DFT results

The band of the O-H stretch of hydrogen-bonded OH bonded to Ga (one mode per cell) at the reacting site after the step O-SnMe3* + H2O → O-SnMe2(OH)* + CH4 (earlier: SnMe4 binds at O-H and loses Me as CH4) on amorphous InGaZnO₄ surface with 6.9 OH groups per nm² (1.2 nm² cell) was studied in PBEsol (remark: one small patch, and a learned potential made the glass; another conformer than in r2SCAN+rVV10; the product may have lower forms), where its mean length of the stretching bonds equals 1.001 Å.